DFT results

Ti (titanium) (P6/mmm, No. 191) by DFT-r2SCAN -> formation energy 0.00 eV atom⁻¹
Ba<sub>2</sub>PbUO<sub>6</sub> (P2<sub>1</sub>/c, No. 14) by DFT-r2SCAN -> formation energy -2.92 eV atom⁻¹